Calculated properties

With r2SCAN, we obtain for Sc2WSi2 (space group P4/mbm) a ⟨ε_2^inter⟩ (800–2500 nm) of 30.

With r2SCAN+U, we obtain for CoGeRuO6 (space group P-31c, trigonal) a cell volume per atom of 10.2 Å3/atom.

Calculations on Pd4AuSn (space group C2/m, monoclinic) with r2SCAN yield a DOS at E_F with SOC of 0.39 per eV per atom.

Calculations on BaSr5S6 (space group C2/m, monoclinic) with r2SCAN+rVV10 yield an effective hole mass parallel to b of 0.92 m0, a hole effective mass m_h* at 7° to the [101] axis of 0.94 m0 and a hole effective mass m_h* at 7° to the [10−1] axis of 0.96 m0.

With r2SCAN, we obtain for Pb2MgPuO8 (space group Cmmm, orthorhombic) a calculated bandgap of 1.03 eV.

Calculations on C10H14F6N2O4V2 (space group P-1, triclinic) with r2SCAN+rVV10 yield a number of 2p electrons per nitrogen atom in filled states of 2.9, a nitrogen 2p band centre (filled states only, valence band top at zero) of -7.64 eV, a number of 1s electrons per hydrogen atom in filled states of 0.5, a hydrogen 1s band centre (filled states only, valence band top at zero) of -7.99 eV, a number of 3d electrons per vanadium atom in filled states of 3.0 and a vanadium 3d band centre (filled states only, valence band top at zero) of -3.61 eV.

With r2SCAN, we obtain for ZrNb2Pd9 (space group I4/mmm, tetragonal) an absorptive part of the interband relative permittivity at 3 eV of 34 and an absorptive part of the interband relative permittivity at 5 eV of 8.4.

Calculations on K3Na4Si3(BF4)F18 (space group Imm2, orthorhombic) with r2SCAN + SOC yield a valence-band spin-splitting energy of 0.00 meV and a spin-splitting energy ΔE (CB) of 0.00 meV.